r2SCAN+rVV10 run on single Ca atom on freestanding 1H-WSe2 monolayer with two adjacent Se column vacancies (four Se atoms missing), at the highest point of the minimum-energy path through the sheet (remark: an electronic state is unsure; the highest hop lies on one face, not in the crossing) finished: deformation energy of the sheet = 0.56 eV
r2SCAN+rVV10 run on one Sr atom on free-standing monolayer 1H-MoSe2 with two Se vacancies, one in each face and as close as they can be, at the transition state for passing through finished: deformation energy of the sheet = 4.50 eV